DFT results

o-hafnia [Pca2$_{1}$, no. 29], Zr-vacancy pair (Zr$_{Hf}$–v$_{O}$), charge -1, spin 1/2, on the O site with 4 Hf at a mean 2.18 Å, about C1 symmetry, nucleus: Hf with 7 O at 2.04 to 2.22 Å, 3.93 Å from the atom with the most spin by HSE06 hybrid DFT (remark: the electron may be partly the host's own) → site spin magnetisation (Voronoi-cell integration) 0.005 electrons, N$_{d}$↑ − N$_{d}$↓ in the atom's PAW sphere 0.004 electrons
4H-silicon carbide, Pd atom occupying a Si lattice site (Pd$_{Si}$), 4H polytype, charge +1, spin 1/2, on the hexagonal site of Si, about C3v symmetry, nucleus: Pd with 4 C at 2.02 to 2.09 Å, part of the defect, 2.09 Å from the atom with the most spin by PBEsol on HSE06 geometries → site spin magnetisation (Voronoi-cell integration) 0.251 electrons